Calculated properties

pristine Si0.5Ge0.5(100) with buckled dimers in a p(2×2) arrangement, surface Si atom (bonded to Si and 2 Ge, and to As of the adsorbate; 0.4 Å below the adsorbate-free surface's top heavy atom) beside reacted AsH3 (split into AsH2 (on Si) and H (on Si)), coverage 0.82 × 10¹⁴ cm⁻² / r2SCAN ΔSCF on r2SCAN+rVV10 geometries (remark: its lab check passed, but had no case like this; one random arrangement of the alloy; other products may be lower) / Si 2p3/2 core-level binding energy (CLBE, from the surface's pre-adsorption vacuum level, aligned to one measured peak) 104.09 eV / silicon 2p3/2 core-electron binding energy shift (ΔCEBE) from the same level in the substrate -0.12 eV / Si 2p3/2 CLS in the initial-state approximation, relative to the substrate peak -0.16 eV / final-state contribution to the Si 2p3/2 core-level shift relative to the substrate peak 0.04 eV
hydrogen-terminated 4H-SiC(0001) with a single Si–H bond on every outermost Si atom, surface Si atom (bonded to 3 C, and to F of the adsorbate; 0.1 Å below the adsorbate-free surface's top heavy atom) beside reacted F2 (split into F (on Si) and HF (with H from the slab, with no bond to the surface)), coverage 1.02 × 10¹⁴ cm⁻² / PBEsol ΔSCF on r2SCAN+rVV10 geometries (remark: other products may be lower) / Si 2p3/2 core-level binding energy (CLBE, from the surface's pre-adsorption vacuum level, aligned to one measured peak) 106.34 eV / silicon 2p3/2 core-electron binding energy shift (ΔCEBE) from the same level in the substrate 0.76 eV
amorphous HfO2 surface at a coverage of 6.7 OH per nm², Si atom (bonded to 4 I, and to 2 O of the surface) of intact adsorbed SiI4, coverage 0.84 × 10¹⁴ cm⁻² / HSE06 ΔSCF on r2SCAN+rVV10 geometries (remark: its lab check passed, but had no case like this; one small patch, and a learned potential made the glass; at best metastable, as a reacted form is lower) / Si 2p3/2 core-level binding energy (CLBE, from the surface's pre-adsorption vacuum level, aligned to one measured peak) 107.20 eV
clean (0001) surface of β-Si3N4, surface Si atom (bonded to 3 N, and to N of the adsorbate; 0.3 Å below the adsorbate-free surface's top heavy atom; one of 3 alike) beside intact adsorbed Ti(NMe2)4, coverage 0.67 × 10¹⁴ cm⁻² / PBEsol ΔSCF on r2SCAN+rVV10 geometries (remark: its lab check passed, but had no case like this; the surface is metastable, as it has a lower form; at best metastable, as a reacted form is lower) / Si 2p3/2 core-level binding energy (CLBE, from the surface's pre-adsorption vacuum level, aligned to one measured peak) 106.70 eV / silicon 2p3/2 core-electron binding energy shift (ΔCEBE) from the same level in the substrate -0.03 eV
hydroxylated bixbyite In2O3(111), with 3.4 bridging OH per nm², Si atom (in C3H9Si; bonded to 3 C, and to O of the surface) of reacted SiMe3Cl (split into C3H9Si (on O) and Cl (on In)), coverage 0.56 per nm² / r2SCAN ΔSCF on r2SCAN+rVV10 geometries (remark: its lab check passed, but had no case like this; other products may be lower) / Si 2p3/2 core-level binding energy (CLBE, from the surface's pre-adsorption vacuum level, aligned to one measured peak) 104.26 eV
bare, unpassivated (100) MgO, Si atom (bonded to 2 H and 2 N, and to O of the surface) of intact adsorbed SiH2(NHtBu)2, coverage 0.71 × 10¹⁴ cm⁻² / PBEsol ΔSCF on r2SCAN+rVV10 geometries (remark: its lab check passed, but had no case like this) / Si 2p3/2 core-level binding energy (CLBE, from the surface's pre-adsorption vacuum level, aligned to one measured peak) 105.41 eV
hydroxylated ZnO(10-10) surface of wurtzite with 3.0 terminal OH, 3.0 bridging OH and 3.0 H2O molecules per nm², Si atom (in Cl5Si2; bonded to 3 Cl and Si) of the adsorbed product of the step O-H* + Si2Cl6 → O-Si(SiCl3)Cl2* + HCl (SiCl3 = trichlorosilyl), coverage 0.75 × 10¹⁴ cm⁻² / PBEsol ΔSCF on r2SCAN+rVV10 geometries (remark: its lab check passed, but had no case like this; the product may have lower forms) / Si 2p3/2 core-level binding energy (CLBE, from the surface's pre-adsorption vacuum level, aligned to one measured peak) 107.48 eV
chlorinated (0001) surface of α-Al2O3 carrying 5.1 terminal (singly bonded) Cl and 5.1 bridging OH per nm², Si atom (in C4H13N2Si; bonded to H and 2 N, and to O of the surface) of the adsorbed product of the step O-H* + SiH(NMe2)3 → O-SiH(NMe2)2* + HNMe2, coverage 0.73 × 10¹⁴ cm⁻² / HSE06 ΔSCF on r2SCAN+rVV10 geometries (remark: its lab check passed, but had no case like this; the product may have lower forms) / Si 2p3/2 core-level binding energy (CLBE, from the surface's pre-adsorption vacuum level, aligned to one measured peak) 108.78 eV